Simulation summary

When the copper interstitial in rock salt rubidium hydride in Fm-3m, no. 225 is calculated with DD-RSH-CAM (remark: further charges may be stable), the transition level above valence band (+3/+2) is 0.35 eV, the transition level below conduction band (+3/+2) is 5.39 eV, the transition level above valence band (+2/+1) is 2.16 eV, the transition level below conduction band (+2/+1) is 3.57 eV, the transition level above valence band (+1/-1) is 5.00 eV and the transition level below conduction band (+1/-1) is 0.73 eV.
We ran r2SCAN with HSE06 band edges on a hafnium vacancy in Hf2N2S in P-3m1, no. 164 (growth conditions giving the lowest defect formation energy) and found that its formation energy with Fermi level at valence band top (charge +2) is 5.09 eV, its formation energy with Fermi level at valence band top (charge -3) is 8.32 eV and its formation energy with Fermi level at valence band top (charge -4) is 9.15 eV.
When an oxygen-on-iodine antisite defect in thulium oxyiodide in P4/nmm, no. 129 is calculated with r2SCAN+rVV10 with HSE06 band edges, the emission width at 300 K (electron capture at charge 0) is 0.72 eV.
When fluorine substituting for oxygen in columbite-type magnesium niobate (Wyckoff position 8d at (0.08, 0.12, 0.59)) is calculated with HSE06, the zero phonon line (hole capture at charge 0) is 3.86 eV, the relaxation energy (hole capture at charge 0) is 1.06 eV, the mean phonon energy (hole capture at charge 0) is 82 meV, the lower bound on the Huang Rhys factor (hole capture at charge 0) is 12.8, the classical barrier to nonradiative capture (hole capture at charge 0) is 1.86 eV and the emission peak if radiative (hole capture at charge 0) is 2.80 eV.
When a random solid solution of CaGa2.5Al1.5O7 in C2/c, no. 15 is calculated with r2SCAN, the mixing energy is 3.2 meV/atom, the interaction parameter is 0.040 eV per shared site, the density is 3.87 g/cm³ and the volume above Vegard's law is 0.0 %.
We ran r2SCAN on the (001) face of Sc4ZrO in C2/c, no. 15 (outermost layer Zr, subsurface Sc) and found that its work function is 3.18 eV.
We ran r2SCAN+rVV10 with HSE06 band edges on antimony substituting for tin in ZrSnS3 in Pnma, no. 62 (growth conditions giving the lowest defect formation energy) (remark: further charges may be stable) and found that its formation energy with Fermi level in mid gap is 0.00 eV.
When the hydrogen interstitial in RbNaZn2P2 in P-3m1, no. 164 is calculated with r2SCAN with HSE06 band edges (remark: further charges may be stable), the transition level above valence band (+1/-1) is 0.72 eV and the transition level below conduction band (+1/-1) is 0.90 eV.
When NiPt2Se6 in C2/m, no. 12 is calculated with r2SCAN+rVV10, the exfoliation energy is 20.7 meV/Å², the exfoliation energy is 79 meV/atom and the exfoliation energy from a better stacking is 23.5 meV/Å².
We ran r2SCAN on the (001) face of platinum(II) sulfide in P42/m, no. 84 (outermost layer half a plane of Pt, subsurface 2 S, from the bulk band edges) and found that its electron affinity is 5.35 eV.
When the (31-1) face of Bi4MnS7 in C2/m, no. 12 (outermost layer S, subsurface Bi, from the bulk band edges) is calculated with r2SCAN, the ionization potential is 4.86 eV.
When a defect pair of carbon substituting for oxygen and zirconium substituting for aluminum in α-alumina is calculated with HSE06 (remark: C_O–Zr_Al(+7) has rearranged away from the named sites; C_O–Zr_Al(+7) may not be converged; the host may rearrange around C_O–Zr_Al(+7); C_O(+6) may not be converged), the binding energy (positive if they attract) (C_O(+6) + Zr_Al(+1) → C_O–Zr_Al(+7)) is -2.65 eV.
We ran r2SCAN on a self-trapped hole in ZnSc2O4 in Fd-3m and found that its trapping energy is 0.14 eV, its level above valence band is 0.89 eV and its distortion energy is 0.75 eV.
We ran r2SCAN with HSE06 band edges on an arsenic vacancy in c-boron arsenide (growth conditions giving the lowest defect formation energy) (remark: further charges may be stable) and found that its formation energy with Fermi level at valence band top (charge -2) is 5.28 eV and its formation energy with Fermi level at valence band top (charge -3) is 7.08 eV.
When KSnP in P63mc is calculated with r2SCAN+rVV10, the formation energy is -0.47 eV per atom.
When the (111) face of CuMnVO4 in Cmcm, no. 63 (outermost layer half a plane of Mn, subsurface O, from the bulk band edges) is calculated with r2SCAN+U, the ionization potential is 5.40 eV.
We ran r2SCAN+rVV10 with HSE06 band edges on nitrogen substituting for sulfur in Bi4In2S9 in P-3c1, no. 165 (12g position, fractional coordinates 0.03, 0.35, 0.91, growth environment where the defect forms most readily) and found that its formation energy with Fermi level in mid gap is 2.55 eV.
When USe2O7 in P-1 is calculated with r2SCAN+rVV10, the exfoliation energy is 17.1 meV/Å², the exfoliation energy is 54 meV/atom, the layer step in vacuum level is 0.05 eV and the layer thickness between outermost nuclei is 4.28 Å.
We ran HSE06 on the copper interstitial in Mg2PN3 in Cmc21, no. 36 and found that its transition level above valence band (+2/+1) is 0.72 eV and its transition level below conduction band (+2/+1) is 4.35 eV.
When nitrogen substituting for oxygen in IGZO in P2/m, no. 10 (alloy with ordered site occupancy) is calculated with r2SCAN (remark: N_O(+4) may not be converged), the metastable transition level above valence band (+4/+3) is 0.23 eV.
When magnesium substituting for aluminum in defect chalcopyrite HgAl2Se4 in I-4, no. 82 (2c site (0, 0.5, 0.25), most favorable growth conditions for this defect) is calculated with r2SCAN with HSE06 band edges, the formation energy with Fermi level in mid gap is 0.62 eV.
When the (10-1) face of Sr2ZnBiN in P21/m, no. 11 (outermost layer Bi, subsurface Sr, from the bulk band edges) is calculated with r2SCAN+rVV10, the ionization potential is 3.49 eV.
When chlorine substituting for oxygen in scheelite-type yttrium orthovanadate (growth conditions giving the lowest defect formation energy) is calculated with r2SCAN with HSE06 band edges, the formation energy with Fermi level at valence band top (charge +1) is -1.21 eV and the formation energy with Fermi level at valence band top (charge 0) is 1.72 eV.
We ran r2SCAN with HSE06 band edges on an oxygen vacancy in pentabismuth heptaoxide nitrate in P21/c, no. 14 (atomic position 4e: 0.48, 0.74, 0.72) (remark: further charges may be stable) and found that its zero phonon line (hole capture at charge 0) is 2.46 eV, its relaxation energy (hole capture at charge 0) is 1.19 eV, its mean phonon energy (hole capture at charge 0) is 36 meV, its classical barrier to nonradiative capture (hole capture at charge 0) is 0.34 eV, its emission peak if radiative (hole capture at charge 0) is 1.27 eV and its emission width at 300 K (hole capture at charge 0) is 0.63 eV.